{"formula": "adsorbate-free TiN(100) versus a-Si₃N₄ with coverages of 4.3 NH₂ nm⁻² and 4.3 NH nm⁻²", "case": "initial uptake of bis(ethylcyclopentadienyl)ruthenium after the inhibitor aniline (100 Pa; a layer with a one-molecule gap in each cell wherever it stays), precursor pressure of 10 Pa", "xc": "transition-state theory on optB88-vdW//r²SCAN+rVV10 (no better than guessing on published processes)", "remark": "r2SCAN+rVV10 missed its lab check on sticking probabilities; first steps on ideal surfaces, not a film's selectivity; one patch of a glass that a learned potential made; the slab has a lower form; this approach missed its lab check on selectivity; uptake on Si3N4 is rough; uptake on TiN(100) may be too low", "log10 of the uptake rate on TiN(100) over that on Si₃N₄ at 150 °C": -31.4, "log10 of the uptake rate on TiN(100) over that on Si₃N₄ at 250 °C": -25.3, "log10 of the uptake rate on TiN(100) over that on Si₃N₄ at 350 °C": -21.2}